DFT results

At the DFT-r2SCAN level, Ag at the (10-11)[1-210] symmetric tilt grain boundary in hcp Ru (substituting for Ru, 1.52 solute atoms per nm²) shows a shortest Ag–Ru interatomic distance of 2.65 Å, a Bader-analysis charge state of the silver solute (negative = electrons gained) of -0.09 e and a Δδn (normal expansion, relative to clean GB) of 0.03 Å.